First-principles data

bare Mo(110), full inhibitor layer of methoxytrimethylsilane (bound by SiMe3(OMe) → SiC4H11O* + ½ H2), 1.54 nm² cell, 2.6 molecules per nm²
functional: r2SCAN+rVV10
remark: this method missed its lab check on layers' densities and losses
total reaction energy of the layer divided by its number of molecules: -1.19 eV
adsorption reaction energy of the weakest-bound molecule in the layer (negative = exothermic): -1.10 eV

bare W(110), methoxo(methyl)bis(methylcyclopentadienyl)hafnium adsorbed on a full inhibitor layer of (dimethylamino)trimethylsilane (bound by SiMe3(NMe2) → SiC5H14N* + ½ H2; 2.0 per nm²), less one molecule per cell,, 1.48 nm² cell
functional: transition-state theory on optB88-vdW//r2SCAN+rVV10
remark: not checked against measurements; with estimated vibrations
Arrhenius activation energy of molecular desorption at 250 °C: 1.77 eV
log10 of the rate constant for non-dissociative desorption in s⁻¹ at 150 °C: 1.0
log10 of the rate constant for non-dissociative desorption in s⁻¹ at 250 °C: 5.1
log10 of the rate constant for non-dissociative desorption in s⁻¹ at 350 °C: 7.8

Ag at the Σ7 symmetric tilt GB with (321) boundary plane and [1̄11] rotation axis in fcc Cu, one solute atom per 0.96 nm²
functional: PBEsol
remark: the same calculation in r2SCAN missed its lab check
E_seg at the most favorable segregation site, relative to a substitutional site in bulk Cu (negative if bound): -0.54 eV

SiCl₃N(C(CH₃)(NCH₃))(CH₃)* → Me-amd* + SiCl₃* on Si-terminated RhSi(011) (MnP-type, b < a < c), Me-amd: N,N'-dimethylacetamidinate
functional: optB88-vdW//rev-vdW-DF2
remark: the same calculation in rev-vdW-DF2 missed its lab check; a lower path, on which other bonds change too, may exist; only an estimate, as no saddle converged
TS energy vs. gas-phase reactant: -0.01 eV